[r2SCAN molecular dynamics] bare Pt(111), one impact of a neutral 6.8 eV Xe atom, incident at 30° from the normal, on a line that passes 0.53 Å from Pt at the top and 0.58 Å from Pt 2.3 Å below the top, slab at 0 K, depths below the host's highest atom, negative above it (remark: one trajectory, not a mean): distance of the incident particle from the nearest target atom 1.3 fs into the simulation = 4.47 angstrom, distance of the incident particle from the nearest target atom 24 fs into the simulation = 3.87 angstrom, distance of the incident particle from the nearest target atom 44.4 fs into the simulation = 3.38 angstrom, distance of the incident particle from the nearest target atom 65 fs into the simulation = 2.95 angstrom, distance of the incident particle from the nearest target atom 86.6 fs into the simulation = 2.38 angstrom, distance of the incident particle from the nearest target atom 107.6 fs into the simulation = 2.09 angstrom
[r2SCAN] Al in Fm-3m, under a constant hydrostatic tension of 2 GPa, in tension along [111], other stresses relaxed, stress and strain counted from the hydrostatic state: interatomic distance for the most elongated Al–Al neighbor pair under 12.5% tensile strain = 3.063 angstrom, interatomic distance for the most elongated Al–Al neighbor pair under 15% tensile strain = 3.111 angstrom